First-principles data

N/Mo(111) adlayer system with atomic N (slab cell with a surface area of 1.2 nm²) was studied in rev-vdW-DF2 (remark: the surface itself rearranges), where its work function for an areal density of 17.5 adsorbates per nm² equals 6.54 eV, its average Bader charge per adsorbate at a coverage of 17.5 nm⁻² equals -1.15 e, its work function for an areal density of 19.1 adsorbates per nm² equals 6.90 eV, its average Bader charge per adsorbate at a coverage of 19.1 nm⁻² equals -1.14 e, its work function for an areal density of 20.0 adsorbates per nm² equals 6.84 eV and its average Bader charge per adsorbate at a coverage of 20.0 nm⁻² equals -1.13 e. Within r²SCAN+rVV10, O/Cu(111) with 9.1 O atoms nm⁻² adsorbed on the originally clean surface (0.66 nm² slab cell) (remark: a rebuilt layer, which a real surface needn't reach; this method missed its lab check on level shifts) is found to have a WF of 4.80 eV and a work function change relative to the unmodified surface of -0.14 eV.